Calculated properties

Formula & Space group & Case & Method & Remark & Result \\
\hline
hexagonal TaN & P6̄m2 & WC-type structure, in shear on (10-10) along [0001], other stresses relaxed & r²SCAN & this method missed its lab check & theoretical strength in shear τth (first local maximum of the Cauchy stress) 27.5 GPa; τ_ideal/G 0.109 \\
hexagonal AlN & P6₃mc & wurtzite structure, in shear on (10-10) along [0001], other stresses relaxed & HSE06 on r2SCAN geometries & the same calculation in r2SCAN missed its lab check; in r2SCAN an instability sets in before the peak & theoretical shear strength estimated at the r2SCAN peak-stress strain 30.0 GPa \\
hexagonal GaN & P6₃mc & wurtzite structure, under a constant hydrostatic pressure of 8 GPa, in shear on (0001) along [1-100], other stresses relaxed, stress and strain counted from the hydrostatic state & GGA-PBEsol & not checked against measurements & theoretical strength in shear τth (first local maximum of the Cauchy stress) 18.9 GPa; shear strain (engineering) at peak stress 31.5 % \\
Rh & Fm-3m & under a constant hydrostatic pressure of 8 GPa, in shear on (111) along [11-2], other stresses relaxed, stress and strain counted from the hydrostatic state & RPBE & not checked against measurements & theoretical strength in shear τth (first local maximum of the Cauchy stress) 12.5 GPa; shear strain (engineering) at peak stress 15.4 % \\
cubic Si & Fd3̄m & under a constant hydrostatic tension of 2 GPa, in shear on (111) along [11-2], other stresses relaxed, stress and strain counted from the hydrostatic state & HSE06 on r2SCAN geometries & not checked against measurements & theoretical shear strength estimated at the r2SCAN peak-stress strain 9.57 GPa \\
W & Im-3m & in shear on (110) along [1-11], other stresses relaxed & RPBE & the same calculation in r2SCAN missed its lab check & theoretical strength in shear τth (first local maximum of the Cauchy stress) 16.9 GPa \\